Computed values

Crystal	System	Method	Remark	Result
4H-silicon carbide	copper atom occupying a carbon lattice site (Cu(C)), Wyckoff 2a site, 4-fold coordinated by Si, mean neighbour distance 1.89 Å	HSE06	this method missed its lab check on levels	ZPL position for hole capture by a center of charge 0 1.80 eV; relaxation energy E_rel (hole capture, initial charge 0) 0.46 eV; average phonon energy ⟨ħω⟩ for hole trapping at a defect of charge 0 69 meV; lower bound on the electron–phonon coupling strength (Huang–Rhys S) for hole capture at defect charge 0 6.7; crossing-point barrier for nonradiative multiphonon hole capture by the center in charge state 0 0.96 eV; PL peak position for radiative hole capture by the 0 charge state 1.34 eV
isolated Rb⁰–Ag⁰ atom pair	lowest potential curve found, separated-atom asymptote set to zero	scalar-relativistic LDA	not checked against measurements	interaction potential at an internuclear distance of 0.3 Å 10380.2 eV; interaction potential at an internuclear distance of 0.35 Å 7045.0 eV; interaction potential at an internuclear distance of 0.4 Å 4996.8 eV; interaction potential at an internuclear distance of 0.45 Å 3513.7 eV; interaction potential at an internuclear distance of 0.5 Å 2532.4 eV; interaction potential at an internuclear distance of 0.6 Å 1428.8 eV
CH3C(C)O* + O* → CH2C(C)O* + OH* on Ru(10-15)	-	RPBE//rev-vdW-DF2	-	activation barrier with respect to the separately adsorbed reactants 1.31 eV
elementary step AlHCl* → AlCl* + H* at the Al/Ir-terminated (110) surface of IrAl	-	r2SCAN+rVV10//rev-vdW-DF2	the same calculation in rev-vdW-DF2 missed its lab check; a bond is so stretched that an adsorbate may be little more than its pieces	forward barrier E_a,fwd, referenced to the adsorbed reactant 0.14 eV
perovskite SrTiO3/BaTiO3 (111) superlattice	R3m structure, 1/1 cation layers per period, no external stress, a ≤ b ≤ c in pseudocubic notation	r2SCAN+rVV10	not checked against measurements; the cell is polar, so this may be a frozen ferroelectric's response; omits the quantum motion that keeps real SrTiO3 non-polar	formal-charge ionic polarization 18.4 μC cm⁻²
interstitial H in amorphous In-Ga-Zn oxide (In:Ga:Zn = 2:3:1)	174-atom sample no. 8	HISS	a learned potential made the glass; the activation energy is too high, to judge by measurements	percolation barrier for migration, referenced to the deepest site, charge +1 1.56 eV
dissociative electron attachment to gas-phase Se(SiH3)Cl yielding Se(SiH3)⁻ + Cl	-	B2GP-PLYP-D3(BJ)//ωB97X-D3(BJ)	not checked against measurements	E_th (thermochemical, 0 K) -0.11 eV
aqueous [In(C6H8N3O2)(H2O)3]²⁺	octahedral, singlet, ligand bound by 1 amine N, 1 carboxyl O and 1 ring N, protonated at ring N; ligand, in any protonation state: L-histidinate	ωB97M-V/SMD//B3LYP-D4 with 12 explicit outer waters	a structure keeps a stray imaginary mode	total IAO charge on the outer water molecules 0.56 e